Computed values

formula & space group & theory & maximum local moment m_max [Bohr magnetons] & J_s [T] & FM stabilisation energy against the most favourable competing order [meV per magnetic atom] \\
\hline
Na₃SrMnO₅ & P1 & DFT (r2SCAN) & 1.64 & 0.00 & -1 \\
MgMn(CO3)2 & P2/c & r²SCAN+U & 4.26 & 0.00 & -6 \\